Computed values

rhombohedral LaCa₂N₂ (space group No. 166) was studied in HISS, where its DOS near EF (about ±0.4 eV) equals 0.133 states/eV per atom.